r2SCAN run on La2Pd4AlSn3 (P-4m2) finished: formation energy = -0.9 eV/atom
r2SCAN+U run on CsTlNpBr6 (P-31c) finished: formation energy = -1.6 eV/atom
r2SCAN+rVV10 run on Ba2CaLaS4 (P2/m) finished: formation energy = -2.4 eV/atom
r2SCAN run on Sc4PdAg2Al (R-3m) finished: formation energy = -0.5 eV/atom